Simulation summary

crystal; symmetry; theory; shear modulus G [GPa]; Young's modulus E [GPa]; Poisson's ratio ν; mass per unit volume [g/cm^3]; B [GPa]; elastic anisotropy (universal index)
CuMg14Nb; P-6m2; r2SCAN; 25.4; 64.0; 0.26; 2.46; 44.0; 0.43
AlCu2InRh2Ti2; P-4m2; r2SCAN; 49.3; 135; 0.37; 8.12; 168; 1.8
MnNi4Sb; C2/m; r2SCAN; 67.3; 178; 0.32; 9.14; 167; 0.67
As2NiY2; P6_3/mmc; r2SCAN; 54.5; 139; 0.27; 6.22; 100; 0.15